First-principles data

compound	symmetry	case	method	result
Ti6C3N2	C2/m	-	PBEsol+DMFT	long-time d-shell moment in the paramagnet (maximum over sites) 0.075 μB; highest instantaneous on-site magnetic moment of the d electrons 1.508 μB; mass enhancement m*/m 1.127
BaRhCoP2	I-4m2	at the lattice parameters of BaRhCoAs2	PBEsol+DMFT	long-time d-shell moment in the paramagnet (maximum over sites) 0.369 μB; highest instantaneous on-site magnetic moment of the d electrons 1.452 μB; mass enhancement m*/m 1.339
Mn3CoNi2	P4/mmm	-	PBEsol+DMFT	long-time d-shell moment in the paramagnet (maximum over sites) 3.525 μB; highest instantaneous on-site magnetic moment of the d electrons 3.680 μB
Ru2NiAl3	P4/mmm	-	PBEsol+DMFT	long-time d-shell moment in the paramagnet (maximum over sites) 0.099 μB; highest instantaneous on-site magnetic moment of the d electrons 1.368 μB; mass enhancement m*/m 1.165
AgNi7	P4/mmm	at the lattice parameters of AgCu7	PBEsol+DMFT	long-time d-shell moment in the paramagnet (maximum over sites) 0.445 μB; highest instantaneous on-site magnetic moment of the d electrons 1.049 μB; mass enhancement m*/m 2.741
MnFe2Ge3	Cmmm	-	PBEsol+DMFT	long-time d-shell moment in the paramagnet (maximum over sites) 2.274 μB; highest instantaneous on-site magnetic moment of the d electrons 2.766 μB
ZrTiNiSi3	Amm2	-	PBEsol+DMFT	long-time d-shell moment in the paramagnet (maximum over sites) 0.174 μB; highest instantaneous on-site magnetic moment of the d electrons 1.638 μB; mass enhancement m*/m 1.195
CrB-type NbB	-	-	PBEsol+DMFT	long-time d-shell moment in the paramagnet (maximum over sites) 0.068 μB; highest instantaneous on-site magnetic moment of the d electrons 1.682 μB; mass enhancement m*/m 1.067